Calculated properties

Within r²SCAN, orthorhombic La3Rh2CdGa2 [Amm2, No. 38] (remark: without LO-TO splitting) is found to have a highest zone-center phonon frequency of 180 cm-1. B2 CuZr (+1.5% axial strain in the [111] direction) was studied in MEAM (force field) (remark: without LO-TO splitting), where its highest zone-center phonon frequency equals 186 cm-1. cubic Li2RhGa [F-43m, No. 216] was studied in GGA-PBEsol (remark: without LO-TO splitting), where its highest zone-center phonon frequency equals 443 cm-1. tetragonal Ga2AlAs3 [I-4m2, No. 119] ((001)-plane biaxial strain: -1.2%) was studied in r²SCAN (remark: without LO-TO splitting), where its highest zone-center phonon frequency equals 389 cm-1. Within MACE-MPA-0 (machine-learned potential), orthorhombic ordered In0.5Ga0.5B2 [Immm, No. 71] (remark: doubtful: it relaxed to a cell whose proportions differ from the given one's by over 8%; without LO-TO splitting) is found to have a highest zone-center phonon frequency of 688 cm-1. ScNbZr2Ti4As4 [Amm2] was studied in MACE-MPA-0 (machine-learned potential) (remark: without LO-TO splitting), where its highest zone-center phonon frequency equals 292 cm-1. Within PET-OMat-S (machine-learned potential), tetragonal MnPdNiGa [I-4m2, No. 119] (remark: without LO-TO splitting) is found to have a highest zone-center phonon frequency of 234 cm-1. Within PET-OMat-S (machine-learned potential), tetragonal Ga5N2P2Sb [I-4m2, No. 119] (remark: without LO-TO splitting) is found to have a highest zone-center phonon frequency of 463 cm-1.